{"formula": "Ti2Al", "sg": "Cmcm", "xc": "r2SCAN+D3(BJ)", "calculated bandgap energy [eV]": 0.00}
{"formula": "Bi2Se2IBr", "sg": "Pm", "case": "+2.4% uniaxial strain along [001]", "xc": "LDA", "volume [A^3/atom]": 31.5}
{"formula": "BaAuIn3", "sg": "I4mm", "xc": "HSE", "volume [A^3/atom]": 28.0}
{"formula": "LaPdMnGe2", "sg": "I-4m2", "xc": "LDA", "DOS near EF (about ±0.2 eV) [states/eV per atom]": 0.755, "spin polarization ratio near the Fermi energy [%]": -6.09, "largest local magnetic moment (spin contribution) [Bohr magnetons]": 2.907}